[SOGGA] SrTcO3 [C2/m], (100) surface, 12.2 Å film: electron affinity (EA) = 2.89 eV
[PBEsol] rhombohedral Pb₄SnS₄Te (112̄0) surface [R3m, #160], thickness t = 4.2 Å: electron affinity (EA) = 3.24 eV
[LDA] tetragonal Ca₃W₂N₆ (101) surface [I4/mmm, #139], thickness t = 3.8 Å: electron affinity (EA) = 2.50 eV
[HSE06] BeSnSb₂, (110) surface slab, ~11 Å thick, indexed on the ordered crystal's axes, outermost Sb replaced by P: electron affinity (EA) = 4.60 eV
[rVV10] hexagonal TeAsCl [P6₃mc, #186], two-dimensional crystal, number of layers: 1 (remark: doubtful): electron affinity (EA) = 5.62 eV
[mBEEF] tetragonal Hf₂Pt₂InSb (110) surface [I4̄2d, #122], thickness t = 4.5 Å: electron affinity (EA) = 4.14 eV
[vdW-DF3-opt2] KNa₂VO₄, (100) surface slab, ~14 Å thick, indexed on the ordered crystal's axes, outermost O replaced by S: electron affinity (EA) = 4.49 eV
[WC] SrYAgSe3 [P21/m], (100) surface, 8.0 Å film: electron affinity (EA) = 4.16 eV
[PBEsol] orthorhombic Ba₂MgBi₂ (110) surface [Cmc2₁, #36], thickness t = 19.2 Å: electron affinity (EA) = 2.31 eV
[HSEsol] ZrSn₂Se₆, two-dimensional crystal: electron affinity (EA) = 5.73 eV
[r2SCAN+rVV10+SOC] tetragonal Hg₂SiTe₄ (101) surface [I4̄2m, #121], thickness t = 16.7 Å: electron affinity (EA) = 4.16 eV
[HSEsol] monoclinic AgSbS₂ (001) surface [P2/c, #13], thickness t = 10.8 Å: electron affinity (EA) = 3.90 eV